Formula, Symmetry, Case, Method, Remark, Result
Pt2CuGa, Fm-3m, -, HSE06, -, formation energy -0.58 eV atom⁻¹
Ca2Ga3Ge, Cm, -, PET-OMAD-S (machine-learned potential), -, volume per atom 20.6 Å³/atom
GeO4Pb, I4_1md, -, PBEsol, without LO-TO splitting, highest-frequency Γ mode without LO–TO splitting 729 cm⁻¹
Rh2W, Cmcm, -, r²SCAN-L, -, D(E) averaged from about 0.2 eV below to about 0.2 eV above EF 0.829 states/eV per atom
BaBiO6SrTa, Cm, -, r2SCAN, -, average ε∞ 5.032; long-wavelength index of refraction (isotropic average) 2.243
Br3IMo2O2, P1, -, LDA, doubtful: this method may have relaxed the cell to another structure than the given one, net magnetic moment μ 0.00 Bohr magnetons per atom
Au5Sn, R32, -, r²SCAN+SOC, -, D(E) averaged from about 0.4 eV below to about 0.4 eV above EF 0.269 states/eV per atom
Al2GaInN4, P-42m, +2.4% (110) biaxial strain, LDA, -, calculated band-gap energy 1.72 eV
Pd3Pt3Ag2, C2/m, -, optB88-vdW, -, D(E) averaged from about 0.4 eV below to about 0.4 eV above EF 0.991 states/eV per atom
MgCd2Hg2O5, P1, -, HSE06, doubtful: the cell and its end members may not have kept one structure, mixing enthalpy with respect to I-4 MgCd4O5 and I-4 MgHg4O5 -5.051 meV per atom
BaCaO6SrW, Cm, -, PBEsol, -, volume per atom 14.1 Å³/atom
NbSi3CGe3, R3m, -, PBEsol, -, D(E) averaged from about 0.2 eV below to about 0.2 eV above EF 0.391 states/eV per atom; polycrystalline shear modulus in the Voigt-Reuss-Hill approximation 37.67 GPa; Hill Young's modulus EH 100.4 GPa; elastic stiffness c11 173.1 GPa; elastic stiffness c12 83.48 GPa; elastic stiffness c13 54.35 GPa
AgCaLaPd, F-43m, -, HSE06, -, minimum optical phonon frequency ω_min at the Γ point (imaginary modes negative) 46.33 cm⁻¹
InSbSe3, Cmc2_1, -, rVV10, doubtful: the gap is so narrow that the bands may be inverted, electron effective mass m* 0.22 m_0
CsF5Sr2, I4/mmm, -, r2SCAN, without LO-TO splitting, highest-frequency Γ mode without LO–TO splitting 363 cm⁻¹
WAlB4, P6/mmm, -, rVV10, doubtful: it includes the strain energy of another functional's geometry, formation energy -0.02 eV atom⁻¹